When a neutral Sn-on-Se antisite (SnSe) (site 3 of 3) in Pb₅SnS₃Se₃ (space group Pm) (24-site supercell, all Δμ = 0 relative to the elemental phases) is calculated with PET-OMAD-S (machine-learned potential), the defect formation energy is 2.2 eV.
When Fe-site Mn (MnFe) in WFePd₆ (space group P4/mmm) (1-in-4 replacement) is calculated with HSE06 (remark: doubtful: the cells may be in different spin or electronic states, so their differences needn't come from the stated change), the density of states within about 0.4 eV of the Fermi energy is 0.277 states/eV per atom and the spin polarization around the Fermi energy is 18.54 %.
When Mo₂CoNi₃Si₆ (space group Pm) is calculated with SCAN+rVV10 (remark: doubtful: it includes the strain energy of another functional's geometry), the E_mix (ref. MoNi₂Si₃ and MoCo₂Si₃, both R3m) is 11.40 meV/atom.
When Pd substituting for Ag (next to 9 Ag and 3 Al) in Ag2Cu3Al2 (space group P3m1) (25% Pd) is calculated with r2SCAN, the density of states within about 0.4 eV of the Fermi energy is 0.259 states/eV per atom.
We ran LDA on a neutral O interstitial defect (Oᵢ) in CuGe₂P₃ (space group Imm2) (30-site supercell) and found that its density of states within about 0.4 eV of the Fermi energy is 0.115 states/eV per atom.
We ran r²SCAN+rVV10+SOC on Ta₅MoPt₁₀ (space group Immm) and found that its density of states within about 0.4 eV of the Fermi energy is 0.568 states/eV per atom.
When ordered Mg₀.₂₅Zn₀.₂₅Hg₀.₅Se₀.₂₅Te₀.₇₅ (space group Pmm2) is calculated with HSEsol, the directional harmonic mean hole mass ⟨1/m_h*⟩⁻¹ is 0.179 m0.
We ran PBEsol on Cr substituting for Ni in Ni2In3 (space group P-3m1) (1 in 12) and found that its substitution energy E_sub is 1.7 eV.
When K₂N₂Cl (space group C2/m) is calculated with PBEsol, the formation enthalpy is -0.9 eV atom⁻¹.
When Co-site Ni (NiCo) in SrCo₂Al₉ (space group P6/mmm) (1-in-4 replacement) is calculated with r²SCAN+rVV10, the substitution energy E_sub is 0.0 eV.
When Ba₂Ir₂S₃O (space group Pm) is calculated with HSE06 (remark: doubtful: it includes the strain energy of another functional's geometry), the E_mix (ref. BaIrO₂ and BaIrS₂, both Cmcm) is 69.73 meV/atom.
When a neutral Co-on-Ga antisite (CoGa) (8-fold site) in Co₄Ga₃Sn (space group R-3m) (32-site supercell) is calculated with r2SCAN, the average outward relaxation of the first-neighbor shell around the defect is -0.028 Å and the largest displacement of a host atom is 0.028 Å.